DFT results

Task: estimate the r2SCAN+rVV10 result for WC(10-11) [P-6m2] with a TiSe2(0001) [P-3m1] overlayer.
Answer: work of separation (WoS) 1.62 J/m2, minimum interfacial distance 2.52 Å and interfacial contact potential 1.32 eV

Task: estimate the r2SCAN+rVV10 result for R-3m YOF(0001) on Cccm SrGa2Te4(010).
Answer: work of separation (WoS) 0.409 J/m2, minimum interfacial distance 2.48 Å and interface dipole barrier -0.518 eV

Task: estimate the r2SCAN+rVV10 result for InSb(110) [F-43m] with a Zn(0001) [P63/mmc] overlayer (remark: this method failed a lab check: work of separation).
Answer: work of separation (WoS) 0.517 J/m2

Task: estimate the r2SCAN+rVV10 result for Th(111) [Fm-3m] with a Ta(111) [Im-3m] overlayer.
Answer: work of separation (WoS) 3.25 J/m2, minimum interfacial distance 2.77 Å and interfacial contact potential 0.415 eV

Q: What does r2SCAN+rVV10 give for AlP(110) [F-43m] with an AlInP2(112) [P-4m2] [zincblende (110)] overlayer?
A: The work of separation (WoS) is 2.18 J/m2, the minimum interfacial distance is 2.35 Å and the interface dipole barrier is -0.104 eV.

Task: estimate the r2SCAN+rVV10 result for TiIr3(100) [Pm-3m] with a NbC(100) [Fm-3m] overlayer.
Answer: work of separation (WoS) 3.96 J/m2, minimum interfacial distance 2.03 Å and interfacial contact potential -1.35 eV

Q: What does r2SCAN+rVV10 give for PdHg(101) [P4/mmm] with a V8N(210) [P42/mnm] overlayer?
A: The work of separation (WoS) is 3.69 J/m2, the minimum interfacial distance is 2.56 Å and the interfacial contact potential is -0.582 eV.

Task: estimate the r2SCAN+rVV10 result for HfO2(111) [Fm-3m] with a La2O2Te(101) [I4/mmm] overlayer, coincidence cell 2.
Answer: work of separation (WoS) 0.779 J/m2, minimum interfacial distance 1.93 Å and interface dipole barrier -1.28 eV